Calculated properties

DFT-PBE run on K2CuBiF6 (#123) finished: V/N = 19.3 Å³ per atom